Computed values

Crystal & Space group & Case & Method & Remark & Result \\
\hline
HP1-silicon(IV) sulfide & P2₁/c, monoclinic & +2.4% uniaxial strain along [010], other dimensions held & N12-SX & - & theoretical smallest direct gap 4.667 eV \\
Na₂ZnSiSe₄ & I4̄2m, tetragonal & - & r2SCAN+D3(BJ) & without LO-TO splitting & highest zone-center phonon 421 cm⁻¹ \\
yttrium monoaluminate & Pnma, orthorhombic & - & DFT (r2SCAN) & - & theoretical band gap 6.26 eV \\
Cs2NaAlF6 & Fm-3m & - & mBJ & - & electron effective mass 0.77 electron masses \\